Calculated properties

## intermetallic WPt5 (space group R32)
EAM (force field) results
bulk modulus: 229 GPa

## ZrPt2SSe5 (space group P3m1)
rVV10 results
bulk modulus: 46 GPa

## ScBa2O3F (space group P4/nmm)
PBEsol results
bulk modulus: 93 GPa

## CaZnCl4 (space group I41/a)
PBEsol results
bulk modulus: 42 GPa